## tetragonal GaIn₂PAs₂ [P4̄m2, #115]
DFT-PBEsol results
lattice constant a: 4.145 Å
lattice constant c: 17.70 Å
theoretical density: 5.245 g/cm^3
average nearest-neighbor distance: 2.515 Å
smallest first-neighbour distance of gallium: 2.424 Å
longest Ga–neighbour distance in the first coordination sphere: 2.476 Å

## rhombohedral CrCuAsI [R3m, #160], ε_biax = +3% in the (0001) plane
DFT-PBE results
lattice constant a: 4.027 Å
lattice constant c: 20.06 Å
theoretical density: 5.611 g/cm^3
average nearest-neighbor distance: 2.463 Å
smallest first-neighbour distance of iodine: 2.674 Å
longest I–neighbour distance in the first coordination sphere: 2.674 Å

## monoclinic Ge₅Sn [P2/m, #10], ε_biax = +2.4% in the (001) plane
DFT-PBEsol results
lattice constant a: 7.323 Å
lattice constant b: 4.222 Å
lattice constant c: 9.977 Å
theoretical density: 5.188 g/cm^3
average nearest-neighbor distance: 2.517 Å
smallest first-neighbour distance of germanium: 2.466 Å

## orthorhombic LiFeNbO₄ (lithium iron niobium oxide) [Imma, #74], +1.2% [100] uniaxial strain
DFT (LDA) results
lattice constant a: 5.876 Å
lattice constant b: 6.076 Å
lattice constant c: 8.426 Å
theoretical density: 4.851 g/cm^3
average nearest-neighbor distance: 1.981 Å
smallest first-neighbour distance of lithium: 1.977 Å

## monoclinic ZnBe₃O₃Se [Pm, #6], -1.5% [100] uniaxial strain
DFT-PBEsol results
lattice constant a: 5.078 Å
lattice constant b: 3.136 Å
lattice constant c: 5.431 Å
theoretical density: 4.226 g/cm^3
average nearest-neighbor distance: 1.728 Å
smallest first-neighbour distance of selenium: 2.167 Å

## trigonal ordered CuIn₀.₅Ga₀.₅O₂ [P3̄m1, #164], ε_biax = +1.2% in the (0001) plane
DFT-PBEsol results
lattice constant a: 3.175 Å
lattice constant c: 11.47 Å
theoretical density: 6.229 g/cm^3
average nearest-neighbor distance: 1.901 Å
smallest first-neighbour distance of indium: 2.154 Å
longest In–neighbour distance in the first coordination sphere: 2.154 Å

## monoclinic SnWO₅ (tin tungsten oxide) [Pm, #6], at a pressure of 12 GPa
DFT-PBE results
lattice constant a: 3.698 Å
lattice constant b: 3.733 Å
lattice constant c: 6.406 Å
theoretical density: 7.190 g/cm^3
average nearest-neighbor distance: 1.894 Å

## orthorhombic ordered In₀.₇₅Ga₀.₂₅P₀.₂₅Sb₀.₇₅ [Pmm2, #25], +1.2% [001] uniaxial strain
DFT-PBE results
lattice constant a: 4.470 Å
lattice constant b: 4.501 Å
lattice constant c: 12.86 Å
theoretical density: 5.201 g/cm^3
average nearest-neighbor distance: 2.726 Å
smallest first-neighbour distance of indium: 2.657 Å

## tetragonal SrY₂Si₂ (strontium yttrium silicide) [P4mm, #99], -1% [001] uniaxial strain
DFT-PBE results
lattice constant a: 5.200 Å
lattice constant c: 6.785 Å
theoretical density: 2.911 g/cm^3
average nearest-neighbor distance: 2.861 Å
smallest first-neighbour distance of silicon: 2.773 Å
longest Si–neighbour distance in the first coordination sphere: 3.020 Å

## rhombohedral Sc-Ta-Pd-Sn compound ScTaPd₂Sn₂ [R3m, #160]
DFT-PBE results
lattice constant a: 4.453 Å
lattice constant c: 21.93 Å
theoretical density: 8.944 g/cm^3
average nearest-neighbor distance: 2.689 Å

## InGa2N3 [P63mc], +2% uniaxial strain along [11-20]
DFT-r2SCAN results
lattice constant a: 3.303 Å
lattice constant c: 16.19 Å
theoretical density: 6.349 g/cm^3
average nearest-neighbor distance: 1.976 Å
smallest first-neighbour distance of gallium: 1.929 Å
longest Ga–neighbour distance in the first coordination sphere: 2.017 Å

## monoclinic CaBrCl [P2/m, #10]
DFT-PBEsol results
lattice constant a: 6.525 Å
lattice constant b: 4.222 Å
lattice constant c: 6.582 Å
theoretical density: 2.855 g/cm^3
average nearest-neighbor distance: 2.769 Å
lattice parameter β (conventional cell): 94.40 deg